First-principles data

* HfPt₄Se₁₀ in P-3m1, No. 164, neutral platinum interstitial, 45-atom cell, from the pure elements: DFT (r2SCAN) (remark: doubtful: it includes the strain energy of another functional's geometry) E_f 1.1 eV
* MnS in Cmc2₁, No. 36, substitutional nitrogen on the sulfur site, 1 in 16: DFT (LDA) net spin magnetic moment per cell 0.997 μB, highest spin magnetic moment among all atomic sites 3.874 μB
* CsAlF₄ in P-62m, No. 189, substitutional zinc on the aluminum site, 1 in 6: r2SCAN+D3(BJ) net spin magnetic moment per cell 1 μB, highest spin magnetic moment among all atomic sites 0.276 μB
* MgPdGa (10-10) surface in P-62m, No. 189, 8.5 Å film: vdW-DF-cx mean density of states in a window of roughly ±0.2 eV centred on EF 0.373 states/eV per atom
* Co₇Ga₃ (110) surface in C2/m, No. 12, 7.6 Å film: DFT (r2SCAN) (remark: doubtful) surface energy γ 2.3 J/m^2
* Rh2Co5Ni in R3m, (11-20) surface, 5.1 Å film: DFT (PBEsol) mean density of states in a window of roughly ±0.2 eV centred on EF 1.271 states/eV per atom, near-EF spin polarization -51.89 %, highest spin magnetic moment among all atomic sites 1.990 μB
* YbRu₂Si₂, (100) thin film, about 8 Å thick, with Co for the outermost Ru: DFT (PBEsol) net magnetization 0.1 μB/atom
* PdRuF6 in R-3, (10-10) surface, 4.3 Å film: hybrid DFT (HSE06) highest spin magnetic moment among all atomic sites 1.653 μB
* Ca₄MgIn₃ in R-3m, No. 166, substitutional gallium on the indium site (14-fold site), 1 in 12: DFT (PBEsol) mean density of states in a window of roughly ±0.4 eV centred on EF 0.511 states/eV per atom
* Ta2Pt4Ni3 in C2/m: PET-OMat-S (machine-learned potential) (remark: without LO-TO splitting) maximum zone-center phonon frequency (no LO-TO splitting) 207 cm^-1
* Sr8AuP5 in I-4, neutral P vacancy (site 1 of 2), 28-atom cell, from the pure elements: DFT (PBEsol) E_f 2.9 eV
* BeZnGe2As4 in I-4: PET-MAD-S 1.6+D3(BJ) (machine-learned potential) (remark: without LO-TO splitting) maximum zone-center phonon frequency (no LO-TO splitting) 522 cm^-1
* Sn2Ge2S3Se5 in Pm: MVS (remark: doubtful) mh* (harmonic average over directions) 0.522 m_e
* MnRhNiGa in F-43m, No. 216, neutral manganese vacancy, 32-atom cell: DFT (r2SCAN) mean density of states in a window of roughly ±0.4 eV centred on EF 0.319 states/eV per atom, near-EF spin polarization 24.98 %, net spin magnetic moment per cell 34.1 μB, highest spin magnetic moment among all atomic sites 3.852 μB
* VZn₂Ga in P4/mmm, No. 123: DFT (LDA) mean density of states in a window of roughly ±0.4 eV centred on EF 0.437 states/eV per atom
* BaMg2As2O8 in R-3: MGGAC calculated widest gap in the density of states around EF 4.997 eV, calculated E_LUMO − E_HOMO 4.997 eV